First-principles data

MACE-MPA-0 (machine-learned potential) gives CuLi4AsF3 [P6/mmm] a cell volume per atom of 14.0 Å³ per atom.